DFT results

| compound | case | method | remark | result |
|---|---|---|---|---|
| amorphous In-Ga mixed oxide with a molar In-to-Ga ratio of 2:1 | O atom (bonded to 2 In and 2 Ga; 3.57 Å from the defect) at an O vacancy holding one H (charge +1; as H on metal; the missing O was bonded to 2 In and 2 Ga; nearest metals Ga at 2.0 Å, In at 2.0 Å, In at 2.2 Å, Ga at 2.5 Å and Ga at 3.7 Å) | HSE06 on r²SCAN geometries | such values missed their lab check; a learned potential made the glass; the sign means little, as η is near 1 | ¹⁷O quadrupole coupling C_Q (eQV_zz/h) 3.98 MHz |
| amorphous 2:3:1 indium-gallium-zinc oxide | O atom (neighbours Ga at 1.94 Å (which has 4 O), Ga at 2.00 Å (4 O), In at 2.16 Å (6 O), In at 2.52 Å (6 O); 1.98 Å from the defect) at an O vacancy (charge 0; the missing O was bonded to 1 In and 2 Ga; nearest metals In at 1.6 Å, Ga at 1.8 Å, Ga at 2.1 Å, In at 2.9 Å and In at 3.6 Å) | LAK on r²SCAN geometries | such values missed their lab check; a learned potential made the glass | ¹⁷O quadrupole coupling C_Q (eQV_zz/h) -3.15 MHz; asymmetry η_Q of the quadrupole coupling tensor 0.83 |